{"compound": "Si3As4O12", "space_group": "R3", "method": "PBE", "net magnetization [μB per atom]": 0.00}
{"compound": "Pb2CsBr5", "space_group": "Cmmm", "method": "r2SCAN+rVV10", "net magnetization [μB per atom]": 0.00}
{"compound": "VInF3", "space_group": "C2/m", "method": "r2SCAN+U", "net magnetization [μB per atom]": 0.00}
{"compound": "Gd3NaAs2S2", "space_group": "R-3m", "method": "r2SCAN+rVV10", "remark": "the magnetic order is undecided", "net magnetization [μB per atom]": 0.00}